Calculated properties

When orthorhombic O17Pb15Ti (Pmm2, No. 25) is calculated with DFT-r2SCAN, the shear modulus is 18 GPa and the Young's modulus is 46 GPa.